Within HSE06 on r²SCAN geometries, an O atom (bonded to 1 Ga and 2 Zn; 3.68 Å from the defect) at an O vacancy (charge +2; the missing O was bonded to 2 In and 1 Ga; nearest metals In at 2.2 Å, Ga at 2.5 Å, In at 2.5 Å, Zn at 3.4 Å and In at 3.9 Å) in amorphous indium gallium zinc oxide with an atomic ratio of In:Ga:Zn = 1:1:2 (remark: such values missed their lab check; a learned potential made the glass; includes a lasting rearrangement of the glass) is found to have a ¹⁷O quadrupolar coupling constant C_Q of 4.92 MHz. Within HSE06 on r²SCAN geometries, an O atom (bonded to 3 In and 1 Zn; 3.59 Å from the defect) at an O vacancy (charge +2; the missing O was bonded to 3 In and 1 Zn; nearest metals In at 2.3 Å, In at 2.3 Å, Zn at 2.6 Å, In at 2.6 Å and In at 3.7 Å) in amorphous indium gallium zinc oxide with an atomic ratio of In:Ga:Zn = 5:1:3 (remark: such values missed their lab check; a learned potential made the glass) is found to have a ¹⁷O quadrupolar coupling constant C_Q of -2.77 MHz. Within r²SCAN with semicore states, an O atom (bonded to 1 In, 1 Ga and 2 Zn at 1.88 to 2.45 Å) in a-InGaZnO4 obtained at a quenching rate of 270 K ps⁻¹ (melt-quench model no. 1, without defects) (remark: such values missed their lab check; a learned potential made the glass) is found to have a ¹⁷O quadrupolar coupling constant C_Q of 5.58 MHz. Within DFT (r2SCAN), an O atom (bonded to 3 Ga; 3.50 Å from the defect) at an O vacancy holding two H (charge 0; as two H on metals; the missing O was bonded to 4 Ga; nearest metals Ga at 1.8 Å, Ga at 2.1 Å, Ga at 2.2 Å, Ga at 2.3 Å and Ga at 3.2 Å) in amorphous Ga2O3 (remark: such values missed their lab check; a learned potential made the glass) is found to have a ¹⁷O quadrupolar coupling constant C_Q of 3.63 MHz and an asymmetry parameter of the nuclear quadrupole interaction of 0.51.